DFT results

KCsBr2 (R-3m, rhombohedral) was studied in LDA, where its E_form equals -2.0 eV atom⁻¹. Pt3Hf5 (P-4m2, tetragonal) was studied in BLYP (remark: doubtful: it includes the strain energy of another functional's geometry), where its E_form equals -0.7 eV atom⁻¹. Within PBEsol, AlCu8 (I4/mmm, tetragonal) is found to have an E_form of -0.1 eV atom⁻¹. MoK2O2S2 (C2/c, monoclinic) was studied in r2SCAN, where its E_form equals -1.7 eV atom⁻¹. Within PBEsol, ZnCdCu4O6 (Pmm2) is found to have an E_form of -0.8 eV atom⁻¹. Within r2SCAN, CoPtSi2 (Pmc21) is found to have an E_form of -0.6 eV atom⁻¹. Cu2ZnSiO4 (C2/m) was studied in HSE06, where its E_form equals -1.5 eV atom⁻¹. In2Sc2GaN5 (C2/m, monoclinic) was studied in r2SCAN, where its E_form equals -0.9 eV atom⁻¹. Within PET-OMat-S (machine-learned potential), InTa3 (Cmmm, orthorhombic) is found to have an E_form of 0.1 eV atom⁻¹. Within HSE06, AgHg2BSe4 (I-4) is found to have an E_form of -0.2 eV atom⁻¹. Within PET-OMat-S (machine-learned potential), Pt3K2Se4 (Fmmm, orthorhombic) is found to have an E_form of -0.7 eV atom⁻¹. Within PBEsol, NbTi3Zr4Ge4 (I-42m, tetragonal) is found to have an E_form of -0.8 eV atom⁻¹. Ti2CoN (Cmcm) was studied in HSE06, where its E_form equals -0.9 eV atom⁻¹. Ag3K3P2 (R-3m, rhombohedral) was studied in vdW-DF3-opt2, where its E_form equals -0.3 eV atom⁻¹. Within HSE06, TaPd2Pt (P4/mmm) is found to have an E_form of -0.5 eV atom⁻¹. ScW2B6 (P6/mmm) was studied in r²SCAN-L, where its E_form equals -0.4 eV atom⁻¹. Within r²SCAN+D3(BJ), AuIn4Sb5 (Imm2, orthorhombic) (remark: doubtful: it includes the strain energy of another functional's geometry) is found to have an E_form of -0.1 eV atom⁻¹. Within PBEsol, ScHfB4 (P6/mmm, hexagonal) (SL with (m, n) = (2, 2)) is found to have an E_form of -1.0 eV atom⁻¹. Within MACE-MPA-0+D3(BJ) (machine-learned potential), MgBaO2 (P3121, trigonal) is found to have an E_form of -2.8 eV atom⁻¹. Hg5S2SeTe2 (R3m, rhombohedral) was studied in r²SCAN+D3(BJ)-ATM, where its E_form equals -0.2 eV atom⁻¹. SnCdK2S4 (I-4, tetragonal) was studied in PET-MAD-S 1.6 (machine-learned potential), where its E_form equals -1.1 eV atom⁻¹. Within r²SCAN+SOC, Nb6C3N2 (C2/m, monoclinic) is found to have an E_form of -0.9 eV atom⁻¹. Within PET-OMat-S (machine-learned potential), GaAl3Pt4Ge4 (P-43m, cubic) is found to have an E_form of -0.6 eV atom⁻¹. Within r²SCAN+D3(BJ), Hg2CsRbAs2 (P-3m1, trigonal) (remark: doubtful: it includes the strain energy of another functional's geometry) is found to have an E_form of -0.5 eV atom⁻¹. Within LDA, Y3PdZn2 (P-3m1) is found to have an E_form of -0.5 eV atom⁻¹. Within HSE06, InBiF6 (R-3, rhombohedral) is found to have an E_form of -2.6 eV atom⁻¹. PtIrNiV (Pmmm, orthorhombic) was studied in MS-B86bl, where its E_form equals -0.4 eV atom⁻¹. Mo3S5Te (P3m1) was studied in rVV10, where its E_form equals -0.6 eV atom⁻¹. Pb3Sn3Si4Ge2 (Cm, monoclinic) was studied in WC (remark: doubtful: it includes the strain energy of another functional's geometry), where its E_form equals 0.2 eV atom⁻¹. Within revTPSS, Mo3S4SeTe (Cm, monoclinic) (remark: doubtful: it includes the strain energy of another functional's geometry) is found to have an E_form of -0.8 eV atom⁻¹. Within RPA@r²SCAN, MgNiP (P-6m2) is found to have an E_form of -0.5 eV atom⁻¹. GaRbTe2 (I4/mcm, tetragonal) was studied in SevenNet-0 (machine-learned potential), where its E_form equals -0.7 eV atom⁻¹.